Simulation summary

Task: estimate the RPBE//r2SCAN+rVV10 result for the reaction O-H* + O-Ti(OtBu)3* → (O)2Ti(OtBu)2* + tBuOH (later ligand exchange; following O-H* + Ti(OtBu)4 → O-Ti(OtBu)3* + tBuOH; the grafted Ti is bonded to one O and one OH of the surface) on hydroxylated anatase TiO2(001) with 4.7×10¹⁴ cm⁻² terminal OH groups (1.28 nm² supercell) (remark: r2SCAN+rVV10 missed its lab check on barriers; the path ends above the lowest product, and the step's own rise may be far lower).
Answer: energetic span δE, max(Ej − Ei) with state j after state i, desorption included 0.25 eV

Q: What does HSE06-D3(BJ)//r2SCAN+rVV10 give for the reaction O-Ta(NMe2)4* + OH → O-Ta(NMe2)3(NMeCH2)* + H2O (hydrogen abstraction by a radical; following O-H* + Ta(NMe2)5 → O-Ta(NMe2)4* + HNMe2; the grafted Ta is bonded to one O of the surface) on α-cristobalite SiO2(101) with 4.9 single silanols per nm² (1.63 nm² cell) (remark: not checked against measurements; no saddle was found)?
A: The overall barrier height including desorption, max(Ej − Ei) over all states i and later states j is 0.23 eV.